formula  symmetry  system  theory  remark  result
In<sub>2</sub>Ga<sub>2</sub>SiO<sub>8</sub>  C2/m, No. 12  -  MACE-MPA-0 (machine-learned potential)  -  lowest optical phonon frequency at Γ (imaginary shown as negative) -141.7 cm⁻¹
GeScSbSe4  I-4m2  -  PET-OMat-S (machine-learned potential)  -  lowest optical phonon frequency at Γ (imaginary shown as negative) -123.3 cm⁻¹
vacancy-ordered double perovskite rubidium hexabromoplatinate  -  -  PBE  -  lowest optical phonon frequency at Γ (imaginary shown as negative) 15.27 cm⁻¹; linear birefringence (e-ray index minus o-ray index) 0.000
In<sub>5</sub>PAs<sub>4</sub>  I-4, No. 82  +2% biaxial strain parallel to (001)  PBE+D3(BJ)  -  lowest optical phonon frequency at Γ (imaginary shown as negative) 57.16 cm⁻¹
MgHgS<sub>2</sub> (magnesium mercury sulfide)  R3m, No. 160  -  PET-MAD-S 1.6 (machine-learned potential)  -  lowest optical phonon frequency at Γ (imaginary shown as negative) 47.22 cm⁻¹
SiGe  P6<sub>3</sub>mc, No. 186  under biaxial strain of -4.5% in the (11-20) plane, other dimensions fixed  PBEsol  -  lowest optical phonon frequency at Γ (imaginary shown as negative) 42.16 cm⁻¹
Li<sub>2</sub>Ag<sub>2</sub>SeTe  P4mm, No. 99  -  PBE+D3  -  lowest optical phonon frequency at Γ (imaginary shown as negative) 53.21 cm⁻¹
cupric oxide (CuO)  P4<sub>2</sub>/mmc, No. 131  under uniaxial strain of -1.2% in the [001] direction  CHGNet 0.3.0 (machine-learned potential)  -  lowest optical phonon frequency at Γ (imaginary shown as negative) 134.7 cm⁻¹
SrTaSbO<sub>6</sub>  F-43m, No. 216  -  SevenNet-0+D3(BJ) (machine-learned potential)  -  lowest optical phonon frequency at Γ (imaginary shown as negative) -86.97 cm⁻¹
Cu<sub>2</sub>InGaO<sub>4</sub> (copper indium gallium oxide)  P-3m1, No. 164  +2.4% [1-100] uniaxial strain, lateral dimensions fixed  MACE-MPA-0 (machine-learned potential)  -  lowest optical phonon frequency at Γ (imaginary shown as negative) 39.85 cm⁻¹
CrMnSTe  P3m1, No. 156  -  SevenNet-l3i5 (machine-learned potential)  -  lowest optical phonon frequency at Γ (imaginary shown as negative) 98.17 cm⁻¹
hafnium disilicide (HfSi<sub>2</sub>)  Fddd, No. 70  -  PBE  -  lowest optical phonon frequency at Γ (imaginary shown as negative) 124.7 cm⁻¹
Li2WO4  Fd-3m  +2.4% biaxial strain in the (001) plane, other dimensions held  PBEsol  -  lowest optical phonon frequency at Γ (imaginary shown as negative) 87.75 cm⁻¹; ⟨ε<sub>∞</sub>⟩ 3.331
intermetallic SrAl<sub>4</sub>  I4/mmm, No. 139  -0.8% biaxial strain parallel to (100)  PET-MAD-S 1.6 (machine-learned potential)  -  lowest optical phonon frequency at Γ (imaginary shown as negative) 86.39 cm⁻¹
cubic perovskite lead zirconate  -  -  PBE  -  lowest optical phonon frequency at Γ (imaginary shown as negative) -123.5 cm⁻¹
AlInAsSb  Pmm2  on the lattice of AlInPSb  PBE  -  lowest optical phonon frequency at Γ (imaginary shown as negative) 50.13 cm⁻¹
tetragonal barium titanate  -  under uniaxial strain of -2% in the [100] direction  rigid-ion Morse (force field)  doubtful  lowest optical phonon frequency at Γ (imaginary shown as negative) 192.7 cm⁻¹
Al4SbAs3  P-43m  +1.5% biaxial strain in the (001) plane  PBEsol  -  lowest optical phonon frequency at Γ (imaginary shown as negative) 81.41 cm⁻¹
ordered Mg0.5Cd0.5Cl2  -  ultrathin sheet, uniaxial ΔL/L_0 = +4% along the in-plane direction orthogonal to a shortest lattice vector  LDA  doubtful  lowest optical phonon frequency at Γ (imaginary shown as negative) 77.52 cm⁻¹
beta-germanium nitride  P6<sub>3</sub>/m, No. 176  -  PBE  -  lowest optical phonon frequency at Γ (imaginary shown as negative) 105.2 cm⁻¹
WMo<sub>3</sub>S<sub>8</sub> (tungsten molybdenum sulfide)  Pmm2, No. 25  -  SevenNet-0+D3(BJ) (machine-learned potential)  -  lowest optical phonon frequency at Γ (imaginary shown as negative) 29.63 cm⁻¹
titanium monosilicide (TiSi)  Cmmm, No. 65  sheared by +2.25% between the [010] and [001] axes  PET-OMAD-S (machine-learned potential)  -  lowest optical phonon frequency at Γ (imaginary shown as negative) 188.9 cm⁻¹
SrPbZr2O6  I-42m  +3% biaxial strain in the (001) plane  PBEsol  -  lowest optical phonon frequency at Γ (imaginary shown as negative) -117.8 cm⁻¹
FeMo7  Im-3m  -  SevenNet-0 (machine-learned potential)  -  lowest optical phonon frequency at Γ (imaginary shown as negative) 71.81 cm⁻¹
h-scandium nitride  -  -  PBEsol  -  lowest optical phonon frequency at Γ (imaginary shown as negative) 240.3 cm⁻¹
CuAg<sub>2</sub>TeS<sub>3</sub>I  Cm, No. 8  -  SevenNet-0+D3(BJ) (machine-learned potential)  -  lowest optical phonon frequency at Γ (imaginary shown as negative) 25.14 cm⁻¹
In<sub>2</sub>SeS  P6<sub>3</sub>mc, No. 186  -  PBEsol+D3  -  lowest optical phonon frequency at Γ (imaginary shown as negative) 23.47 cm⁻¹
In<sub>3</sub>P<sub>2</sub>As  P3m1, No. 156  -  PET-OMat-S (machine-learned potential)  -  lowest optical phonon frequency at Γ (imaginary shown as negative) 42.74 cm⁻¹
CdZnTe2  P3m1  -1.5% uniaxial strain along [11-20]  PET-MAD-S 1.6 (machine-learned potential)  -  lowest optical phonon frequency at Γ (imaginary shown as negative) 34.38 cm⁻¹
SnGeO<sub>4</sub>  Cmmm, No. 65  under uniaxial strain of -0.75% in the [010] direction  PBE  -  lowest optical phonon frequency at Γ (imaginary shown as negative) 119.7 cm⁻¹
Ta2MoZn  Fm-3m  -  LDA  -  lowest optical phonon frequency at Γ (imaginary shown as negative) 118.6 cm⁻¹
zinc silicon nitride (ZnSiN<sub>2</sub>)  P-6m2, No. 187  -  LDA  -  lowest optical phonon frequency at Γ (imaginary shown as negative) -220.8 cm⁻¹